First-principles data

ordered GaSe0.5S0.5 (No. 186) by r²SCAN+D3(BJ) → effective mass of electrons 0.47 mₑ
Al2GaInO6 (No. 8), +1.5% biaxial strain in the (010) plane by DFT-PBEsol → effective mass of electrons 0.29 mₑ
SbSi2TaO8 (No. 119) by DFT-PBE → effective mass of electrons 1.10 mₑ
rock-salt barium oxide by TPSS → effective mass of electrons 0.50 mₑ; vs experiment: BaO (phase not stated): electron mass = 0.86 m_e (500 to 700 K, polaron, Hall mobility)
AlGaO3 (No. 8) by BLYP+D3(BJ) → effective mass of electrons 0.33 mₑ
BiLi2SbO6 (No. 146) by DFT-PBEsol → effective mass of electrons 0.44 mₑ
ordered Ge0.5Si0.5O2 (No. 20), +1.2% shear strain between [010] and [100] by DFT-PBEsol → effective mass of electrons 0.54 mₑ
baddeleyite-type hafnium oxide by DFT-PBE → effective mass of electrons 1.43 mₑ
Al6P5As (No. 156), at 3 GPa by DFT-PBEsol → effective mass of electrons 0.31 mₑ
arsenopyrite (iron arsenic sulfide), +4.5% shear strain between [100] and [010] by WC (remark: doubtful) → effective mass of electrons 0.82 mₑ
SnGe4SeTe4 (No. 8), +2% biaxial strain in the (010) plane by DFT-PBE → effective mass of electrons 0.28 mₑ
TaAl2SbO8 (No. 8) by DFT-PBEsol → effective mass of electrons 0.56 mₑ